First-principles data

transition-state theory on HSE06-D3(BJ)//r²SCAN+rVV10 run on amorphous SiO2 with 4.1 OH/nm², reaction [C4H10O2Si]H* + Ru(EtCp)2 → [C4H10O2Si]Ru(EtCp)* + EtCpH (Ru(EtCp)2 = bis(ethylcyclopentadienyl)ruthenium) at a full inhibitor layer of butyltrihydroxysilane (bound by Si(nBu)(OH)3 + H* → SiC4H11O2* + H2O; 2.8 per nm²), less one molecule per cell,, 1.45 nm² cell, gas at 10 Pa (remark: not checked against measurements; an unconfirmed saddle; one patch of a glass that a learned potential made; the slab has a lower form; with estimated vibrations) finished: activation energy for reaction out of the adsorbed state from the Arrhenius equation at 250 °C = 2.33 eV, base-10 logarithm of the reverse rate coefficient in s⁻¹ at 250 °C = 4.5, log10 of the fraction of impinging molecules that react at 250 °C = -20.1
transition-state theory on r²SCAN+rVV10 run on bare TiN(100) surface, reaction LaCp3 → C15H14La* + H* (by C-H scission, on the surface's metal atoms; LaCp3 = tris(cyclopentadienyl)lanthanum) at a full inhibitor layer of aniline (bound by aniline → C6H6N* + ½ H2; 4.5 per nm²), 1.78 nm² cell, gas at 10 Pa (remark: not checked against measurements; assumes that the H is carried off; its electronic state is in doubt; other bonds change too; with estimated vibrations) finished: base-10 logarithm of the per-site net rate in s⁻¹ at 150 °C, assuming no competing reactions = -25.3, base-10 logarithm of the per-site net rate in s⁻¹ at 250 °C, assuming no competing reactions = -20.7, base-10 logarithm of the per-site net rate in s⁻¹ at 350 °C, assuming no competing reactions = -17.6
optB88-vdW//r²SCAN+rVV10 run on W (110), bare, (cyclopentadienyl)trimethoxohafnium adsorbed on a full inhibitor layer of butanethiol (bound by BuSH → C4H9S* + ½ H2; 6.1 per nm²), less one molecule per cell,, 1.48 nm² cell (remark: not checked against measurements; the reference layer relaxed to a lower form) finished: energy change on adsorption of the intact molecule (negative if bound) = -0.96 eV
r²SCAN+rVV10 run on amorphous HfO2 with 6.7 OH/nm², HfCl4 adsorbed on a full inhibitor layer of 1,2,4-triazole (bound by triazole + OH* → C2H2N3* + H2O; 4.2 per nm²), less one molecule per cell,, 1.19 nm² cell (remark: one patch of a glass that a learned potential made; the adsorbed precursor has a lower state, perhaps behind a barrier) finished: shortest distance from the molecule's Hf to an inhibitor's N = 2.35 Å, vertical position of the precursor's Hf atom relative to the topmost non-hydrogen atom of the unperturbed layer, positive above = 1.4 Å, adsorbate net charge from Bader analysis = -0.07 e